First-principles data

| crystal | space group | theory | result | measured |
|---|---|---|---|---|
| FeRuP4 | P2/m | hybrid DFT (HSE06) | calculated smallest direct band-gap energy Eg,dir 1.72 eV | - |
| BaSr₂WO₆ | I4̄ | hybrid DFT (HSE06) | calculated smallest direct band-gap energy Eg,dir 4.59 eV | - |
| Si₃I₆Cl₂ | C2 | rev-vdW-DF2 | calculated smallest direct band-gap energy Eg,dir 1.27 eV | - |
| cubic CaSiO3 perovskite | Pm-3m | r2SCAN0 | calculated smallest direct band-gap energy Eg,dir 8.65 eV; crystal density 4.31 g/cm^3; decomposition energy ΔEd (compound minus competing phases) 189 meV per atom | density = 4.258 g/cm³ (cubic perovskite, 298 K, zero-pressure value from equation-of-state fit, DAC X-ray diffraction) |
| Cs₂BeSiO₄ | Cm | hybrid DFT (HSE06) | calculated smallest direct band-gap energy Eg,dir 5.16 eV | - |
| V₂SCl₂ | R3m | hybrid DFT (HSE06) | calculated smallest direct band-gap energy Eg,dir 3.68 eV; crystal density 3.18 g/cm^3 | - |
| CrSCl | Pnma | DFT (PBE) | calculated smallest direct band-gap energy Eg,dir 1.26 eV | - |
| TlLuCdTe₃ | Cmcm | hybrid DFT (HSE06) | calculated smallest direct band-gap energy Eg,dir 2.18 eV | - |
| BeB4ON4 | R3m | DFT (r2SCAN) | calculated smallest direct band-gap energy Eg,dir 6.54 eV | - |
| BiCrOS₂ | Pnma | DFT (PBE) | calculated smallest direct band-gap energy Eg,dir 0.89 eV | - |
| Cs₃AuSe | P4/nmm | hybrid DFT (HSE06) | calculated smallest direct band-gap energy Eg,dir 2.11 eV | - |
| TlCuF₃ | I4/mcm | hybrid DFT (HSE06) | calculated smallest direct band-gap energy Eg,dir 3.75 eV | - |
| RaPdF₄ | P4₂/mmc | hybrid DFT (HSE06) | calculated smallest direct band-gap energy Eg,dir 2.97 eV | - |
| Al₂SiCN₂ | R3m | hybrid DFT (HSE06) | calculated smallest direct band-gap energy Eg,dir 4.33 eV | - |
| K₃Lu(O₂)₃ | P6̄2m | hybrid DFT (HSE06) | calculated smallest direct band-gap energy Eg,dir 4.29 eV; crystal density 3.33 g/cm^3; decomposition energy ΔEd (compound minus competing phases) 253 meV per atom | - |
| TlF | I4₁/amd | hybrid DFT (HSE06) | calculated smallest direct band-gap energy Eg,dir 4.29 eV | - |